DFT results

Q: What does HSE06-D3(BJ)//r2SCAN+rVV10 with a ωB97M-V cluster correction give for the etch step (*Si)GeHCl2 → *SiH + GeCl2(g) (GeCl2 leaving) on H/Si(111) at a coverage of one H on every top-layer Si atom (A_cell = 1.15 nm²) (remark: r2SCAN+rVV10 missed its lab check on barriers)?
A: The activation barrier is 1.71 eV and the reverse barrier (from the adsorbed products) is 1.21 eV.

Q: What does RPBE//r2SCAN+rVV10 give for the reaction N-AlMe2* + NH3 + NH3 → N-AlMe(NH2)* + CH4 + NH3 (co-reactant's ligand exchange; following N-H* + AlMe3 → N-AlMe2* + CH4; the grafted Al is bonded to one N and two NH2 of the surface) on β-Si3N4(0001) with 6.0 NH2 and 6.0 NH per nm² (1.50 nm² cell) (remark: r2SCAN+rVV10 missed its lab check on barriers)?
A: The activation barrier (from the adsorbed state) is 1.27 eV and the transition-state energy (relative to the separated reactants) is 1.09 eV.

Task: estimate the HSE06-D3(BJ)//r2SCAN+rVV10 with a ωB97M-V cluster correction result for the etch step (*O)2SiF2 + CF4(g) → (*O)SiF3 + *OCF3 (CF4 breaking the Si-O back bond; once the site has reacted with 1 HF) on α-cristobalite SiO2(101) surface with a coverage of 4.9 F/nm² (A_cell = 1.63 nm²) (remark: r2SCAN+rVV10 missed its lab check on barriers).
Answer: activation barrier (from the adsorbed state) 3.53 eV, transition-state energy (relative to the separated reactants) 3.36 eV, reverse barrier 2.71 eV and overall barrier (largest rise from any state to a later one) 3.53 eV

Q: What does r2SCAN+rVV10 give for the reaction Si-C + H2 → Si-H + H-C of one molecule with one Si-C bond in amorphous silicon oxycarbide with 9% C and no H (modelled as Si42C10O64) (at the bond with the lowest transition state found) (remark: barely checked against measurements; the glass is a bond-switching model; probably about 0.2 eV too low, to judge by coupled cluster on molecules)?
A: The activation barrier (from the molecule's lowest state beside the bond) is 1.56 eV.

Q: What does r2SCAN+rVV10 give for the reaction GeCl4 → GeCl3* + Cl* on clean Si0.5Ge0.5(100)-p(2×2) with buckled dimers (in-plane cell area 1.22 nm²) (remark: this method missed its lab check on barriers; a lower path may exist; one random arrangement of the alloy)?
A: The activation barrier (from the adsorbed state) is 0.16 eV and the transition-state energy (relative to the separated reactants) is -0.32 eV.

Q: What does rev-vdW-DF2//r2SCAN+rVV10 give for the etch step *Ga + *OH + HF(g) → *Ga-F + H2O(g) (HF turning OH into H2O) on GaN(10-10) surface with one OH on every surface Ga atom and one H on every surface N atom (A_cell = 0.99 nm²) (remark: not checked against measurements)?
A: The activation barrier (from the adsorbed state) is 0.22 eV, the transition-state energy (relative to the separated reactants) is -0.57 eV, the reverse barrier (from the adsorbed products) is 0.10 eV and the overall barrier (largest rise from any state to a later one, desorption included) is 0.57 eV.

Q: What does r2SCAN+rVV10 give for the etch step COF2(g) → COF (on 1 Ge) + F (on 1 Ge) (COF2 breaking its C-F bond) on unpassivated (100) surface of germanium with p(2×2)-ordered asymmetric dimers (A_cell = 1.28 nm²) (remark: not checked against measurements)?
A: The activation barrier (from the adsorbed state) is 0.26 eV, the transition-state energy (relative to the separated reactants) is -0.31 eV, the reverse barrier is 1.64 eV and the overall barrier (largest rise from any state to a later one) is 0.26 eV.

Q: What does rev-vdW-DF2//r2SCAN+rVV10 give for the reaction [C5H7O2]* + WCl5 → Cl* + [C5H7O2]WCl4* at a full inhibitor layer of acetylacetone (enol) (bound by Hacac → C5H7O2* + ½ H2; 2.7 per nm²) on clean tungsten (110) surface (in-plane cell area 1.48 nm²) (remark: not checked against measurements; from a constrained structure, not a true saddle; the adsorbed precursor is ionized, so this holds only at about one per cell; the top may be a constrained point on the way into the layer)?
A: The activation barrier (from the adsorbed state) is 1.00 eV.